With LC-ωPBE-D3(BJ)/SMD//B3LYP-D4, we obtain for TaO(OH)2–OTaO(OH)2 + H2O (aqueous Ta–O cleavage, Ta2O5 cluster model) (1 further explicit water, in pure water, hydrolysis) (remark: this method missed its lab check; the change with temperature is unreliable; rough, as its top isn't a saddle; the metal has fewer neighbors than in many solids, so may react far more easily than its film; the metal may hold too few waters; ωB97M-V's barriers on metals are below measured ones; forms with a further bridge, which can be much lower, were left out) a per-bond log10 TST rate (rate in s⁻¹) in water alone at T = 80 °C of 4.1 and a per-bond log10 TST rate (rate in s⁻¹) in water alone at T = 160 °C of 5.5. Calculations on an O atom (bonded to 1 In and 3 Ga at 1.88 to 2.38 Å) in amorphous InGaZnO_x (In/Ga/Zn molar ratio 1/2/1) (pristine, quenched model 7) with LAK on r²SCAN geometries (remark: such values missed their lab check; a learned potential made the glass) yield a ¹⁷O quadrupole coupling constant (C_Q) of 2.08 MHz.